{"compound": "Fe", "space_group": "Im-3m", "system": "in shear on (110) along [001], other stresses relaxed", "method": "DFT (PBEsol)", "separation of the neighboring iron atoms pulled apart most when sheared to 0% strain [Å]": 2.415, "separation of the neighboring iron atoms pulled apart most when sheared to 1.4% strain [Å]": 2.431, "separation of the neighboring iron atoms pulled apart most when sheared to 3.5% strain [Å]": 2.459, "separation of the neighboring iron atoms pulled apart most when sheared to 7% strain [Å]": 2.510, "separation of the neighboring iron atoms pulled apart most when sheared to 10.5% strain [Å]": 2.569, "separation of the neighboring iron atoms pulled apart most when sheared to 14% strain [Å]": 2.629}